First-principles data

amorphous Al2O3 with 7.2 OH per nm², tetrakis(dimethylamido)molybdenum adsorbed on a full inhibitor layer of bis(dimethylamino)dimethylsilane (bound by SiMe2(NMe2)2 + H* → SiC4H12N* + C2H7N; 1.8 per nm²), less one molecule per cell,, 1.11 nm² cell by r²SCAN+rVV10 (remark: its electronic state is in doubt; one patch of a glass that a learned potential made; the slab has a lower form) -> shortest distance from the molecule's Mo to the surface's O 2.44 Å, shortest distance from the molecule's N to the surface's Al 1.99 Å, height of the precursor's Mo above the undisturbed layer's top heavy atom -0.7 Å, net Bader charge of the adsorbed molecule -0.01 e
amorphous MoO3 with 4.1 OH per nm² (a model of molybdenum's native oxide), MoCl5 adsorbed, 1.46 nm² cell by r²SCAN+rVV10 (remark: one patch of a glass that a learned potential made) -> shortest distance from the molecule's Mo to the surface's O 2.08 Å, shortest distance from the molecule's Cl to the surface's H 2.13 Å, elongation of the molecule's most stretched Mo-Cl bond on adsorption 7 %, net Bader charge of the adsorbed molecule 0.04 e
amorphous SiO$_2$ surface bearing 4.1 OH groups per nm², MoCl5 adsorbed on a full inhibitor layer of ethanol (bound by EtOH + OH* → C2H5O* + H2O; 3.4 per nm²), less one molecule per cell,, in-plane cell area 1.45 nm² by r²SCAN+rVV10 (remark: one patch of a glass that a learned potential made; the slab has a lower form) -> shortest distance from the molecule's Mo to the surface's O 2.25 Å, height of the precursor's Mo above the undisturbed layer's top heavy atom 1.5 Å, net Bader charge of the adsorbed molecule -0.09 e
amorphous HfO2 with 6.7 OH per nm², MoO2Cl2 adsorbed on a full inhibitor layer of aniline (bound by aniline + OH* → C6H6N* + H2O; 4.2 per nm²), less one molecule per cell,, 1.19 nm² cell by r²SCAN+rVV10 (remark: one patch of a glass that a learned potential made; the adsorbed precursor has a lower state, perhaps behind a barrier) -> shortest distance from the molecule's Mo to the surface's O 2.04 Å, shortest distance from the molecule's O to the surface's Hf 2.38 Å, height of the precursor's Mo above the undisturbed layer's top heavy atom -4.0 Å, net Bader charge of the adsorbed molecule -0.22 e
(2×2)-O/Ru(0001) with 1/4 ML of O at hcp sites, MoO2Cl2 adsorbed, in-plane cell area 1.01 nm² by r²SCAN+rVV10 -> shortest distance from the molecule's Mo to the surface's O 2.01 Å, shortest distance from the molecule's Mo to the surface's Ru 2.77 Å, shortest distance from the molecule's Cl to the surface's Ru 2.43 Å, elongation of the molecule's most stretched Mo-O bond on adsorption 14 %, net Bader charge of the adsorbed molecule -0.50 e
wurtzite CoO(0001) with 5.7 bridging OH per nm² (a model of cobalt's native oxide), MoO2Cl2 adsorbed, 1.40 nm² cell by r²SCAN+rVV10 (remark: includes a rearrangement of the surface) -> shortest distance from the molecule's Mo to the surface's O 1.79 Å, shortest distance from the molecule's O to the surface's Co 1.95 Å, shortest distance from the molecule's Cl to the surface's Co 2.32 Å, elongation of the molecule's most stretched Mo-Cl bond on adsorption 17 %, net Bader charge of the adsorbed molecule -0.60 e
Si(100)-2×1 fully covered by H–Si–Si–OH dimers with the same orientation along the row, MoO2Cl2 adsorbed on a full inhibitor layer of (dimethylamino)trimethylsilane (bound by SiMe3(NMe2) + H* → SiC3H9* + C2H7N; 3.4 per nm²), less one molecule per cell,, in-plane cell area 1.18 nm² by r²SCAN+rVV10 -> shortest distance from the molecule's Mo to the surface's O 2.31 Å, height of the precursor's Mo above the undisturbed layer's top heavy atom -1.1 Å
Cu native-oxide surrogate, Cu$_2$O(100) with 5.6 bridging OH per square nanometer, MoO2Br2 adsorbed, in-plane cell area 1.43 nm² by r²SCAN+rVV10 (remark: an electron probably moves on adsorption) -> shortest distance from the molecule's Mo to the surface's O 2.20 Å, shortest distance from the molecule's O to the surface's Cu 2.03 Å, elongation of the molecule's most stretched Mo-O bond on adsorption 8 %, net Bader charge of the adsorbed molecule -0.64 e
amorphous Ta$_2$O$_5$ surface bearing 4.7 OH groups per nm², MoO2Cl2 adsorbed on a full inhibitor layer of aniline (bound by aniline + OH* → C6H6N* + H2O; 3.9 per nm²), less one molecule per cell,, in-plane cell area 1.27 nm² by r²SCAN+rVV10 (remark: one patch of a glass that a learned potential made; the slab has a lower form) -> shortest distance from the molecule's Mo to the surface's O 2.34 Å, height of the precursor's Mo above the undisturbed layer's top heavy atom -0.6 Å, net Bader charge of the adsorbed molecule -0.11 e